Simulation summary

r²SCAN+U gives CsCoO2 in P212121 a D_calc of 5.16 g/cm^3 and a decomposition energy (negative if stable) of 21 meV per atom.

r²SCAN+rVV10 predicts that Mn2NiAl in P4/mmm (remark: the magnetic order is undecided) has a site magnetic moment (max.) of 3.69 Bohr magnetons, a saturation magnetic polarisation Js of 0.54 T, a magnitude of the spin polarization at the Fermi level of 18 % and a ferromagnetic stabilization energy relative to the lowest competing magnetic order of -93 meV per magnetic atom.